DFT results

Within vdW-DF2, a neutral native Sn interstitial (Sn_i) in HfSn3S6Se2 (space group P3m1, no. 156) (36-atom cell) is found to have a largest local magnetic moment (spin contribution) of 0.000 μ_B. A two-dimensional crystal of RuI3 (ruthenium triiodide) was studied in PBEsol (remark: doubtful: the moment doesn't fit the electron count, so bands are partly filled on this k-mesh), where its largest local magnetic moment (spin contribution) equals 0.448 μ_B.